Simulation summary

[evGW@r²SCAN] GaSH [P1]: calculated E_g^dir = 4.617 eV
[r2SCAN] RePd4Ag [Pmmm]: average DOS within approximately ±0.2 eV of the Fermi level = 0.644 states/eV per atom
[r²SCAN+D3(BJ)] Ca6SO2F6 [P-31m] (remark: doubtful): hole effective mass (harmonic mean over directions) = 1.947 m₀
[PBEsol] MnPdNiGa [I-4m2], -1% biaxial strain in the (001) plane: magnetization M = 1.00 μ_B/atom
[rVV10] CCl4 [I-42m]: V/N = 23.8 Å^3/atom
[PET-OMat-S (machine-learned potential)] Pd2Co3Pt2Ni [I-4m2], +1.5% (100) biaxial strain: V/N = 13.5 Å^3/atom
[rMS-RPBEl] Hf4InC2Sb [P-6m2]: average DOS within approximately ±0.2 eV of the Fermi level = 0.315 states/eV per atom
[SevenNet-l3i5 (machine-learned potential)] AuPF6 [Fm-3m]: V/N = 18.5 Å^3/atom